Within r2SCAN, ZrB2 (P6/mmm, No. 191) (AlB2 structure, under uniaxial tensile stress along [2-1-10]) (remark: not checked against measurements; approximate; only a few wavevectors were tested) is found to have a true stress at the first instability (an elastic one) of 41.7 GPa and an engineering tensile strain at the first instability of 10.6 %.